InGaZnO$_4$ with an amorphous structure, H atom (neighbours Ga at 1.70 Å (which has 5 O), In at 1.88 Å (4 O); nearest O at 2.31 and 2.37 Å) at an O vacancy with one H 2.9 Å away (charge 0; as H on metal; the missing O was bonded to 3 In and 1 Ga; the metals nearest to the vacant site are In at 1.8 Å, In at 2.2 Å, Ga at 2.2 Å, In at 3.4 Å and In at 3.6 Å); HSE06 on r2SCAN geometries (remark: not checked against measurements; a learned potential made the glass; it may ionize in a larger cell; this form is never the stable one in HSE06); ¹H a$_{iso}$ 138 MHz; ¹H A-tensor principal value (smallest by absolute value) 134 MHz; ¹H hyperfine coupling tensor principal component (intermediate in magnitude) 137 MHz; strongest principal hyperfine coupling to the hydrogen-1 nucleus 142 MHz
adsorbed HCOOH splitting into adsorbed HCO and OH on Rh(211) predosed with 1.7 (Cp) per nm², 1.78 nm² cell; r2SCAN+rVV10//rev-vdW-DF2 (remark: not checked against measurements; the search may have missed a lower arrangement of the layer; the slab's lower magnetic state isn't used); reaction energy at infinite separation of the adsorbed species -0.65 eV
amorphous 1:3:6 indium-gallium-zinc oxide, O atom (bonded to 1 Ga and 3 Zn; 3.16 Å from the defect) at interstitial H (charge -1; as a hydroxyl; nearest metals Zn at 2.2 Å, Zn at 2.4 Å, Ga at 2.4 Å, Zn at 2.7 Å and Zn at 2.8 Å); HSE06 on r2SCAN geometries (remark: such values missed their lab check; a learned potential made the glass; metals trap two of the electrons, and in HSE06 such forms are almost never as stable as charge +1; includes a lasting rearrangement of the glass); ¹⁷O NMR quadrupolar coupling parameter C_Q 3.34 MHz
amorphous 10:1:1 indium-gallium-zinc oxide, O atom (bonded to 4 In; 2.85 Å from the defect) at an O vacancy holding one H (charge +1; as H on metal; the missing O was bonded to 2 In and 1 Ga; nearest metals In at 1.8 Å, In at 2.2 Å, Ga at 2.8 Å, In at 3.2 Å and In at 3.6 Å); DFT (r2SCAN) (remark: such values missed their lab check; a learned potential made the glass); ¹⁷O NMR quadrupolar coupling parameter C_Q -2.26 MHz; EFG asymmetry parameter η 0.74
TS for inward diffusion of N at Si-terminated PtSi(011), axes b < a < c, 1.3 N atoms/nm², between its most stable site on the surface and that up to 2.37 Å deep; rev-vdW-DF2 (remark: the saddle leads to a state with a displaced host atom); maximum host-atom displacement 0.87 angstrom; energy cost of distorting the host lattice 1.81 eV
the reaction CH3CH(CH3)NC(CH2)NCH(CH2)CH2* → CH3C(CH3)NC(CH2)NCH(CH2)CH2* + H* on Ni/Si-terminated NiSi(010) (axes b < a < c); optB88-vdW//rev-vdW-DF2 (remark: the same calculation in rev-vdW-DF2 missed its lab check); E$_{TS}$ − E$_{IS}$, with the adsorbed reactant as initial state 1.04 eV
amorphous SiBCN with 8% H (modelled as Si28B24N54C8H10), one Xe atom, at one cell's bottleneck, centred 1.73 Å from the nearest atom of the undisturbed glass, closest contact Xe to H 2.35 Å; transition-state theory on r2SCAN+rVV10 (remark: not checked against measurements; the glass is a bond-switching model; bonds of the glass change; what the saddle joins is unconfirmed; a structure isn't fully relaxed; the barrier is only a lower bound for its path; one of the path's saddles is unconfirmed, so the barrier may be too low; uncertain by an order of magnitude or more; a real film may be far more permeable); log_10 of the 25 °C dilute-gas permeability through that cell, expressed in mol s⁻¹ m⁻¹ Pa⁻¹ -118.8; log_10 of the 200 °C dilute-gas permeability through that cell, expressed in mol s⁻¹ m⁻¹ Pa⁻¹ -80.2; log_10 of the 400 °C dilute-gas permeability through that cell, expressed in mol s⁻¹ m⁻¹ Pa⁻¹ -60.7
HfZrO4 in Pc, N on O's site next to Ta on Hf's site, polar orthorhombic phase, Hf and Zr in alternate (001) planes, charge +1, spin 1/2, on the O site with 2 Hf and 1 Zr at a mean 2.11 Å, about C1 symmetry, nucleus: O with 1 Ta at 2.07 Å, 1 Hf at 2.08 Å and 1 Zr at 2.20 Å, 2.64 Å from the atom with the most spin; r2SCAN on HSE06 geometries (remark: this charge is never the stable one; in a test radical the isotropic part was over 25% off the all-electron value); ¹⁷O Fermi contact term -9.73 MHz; anisotropic part b of the ¹⁷O hyperfine interaction (A∥ = a$_{iso}$ + 2b) -7.32 MHz